Q: What does DFT (r2SCAN) give for KMgBiCl6 (P312) (at a pressure of 3 GPa)?
A: The volume per atom is 26 A^3/atom.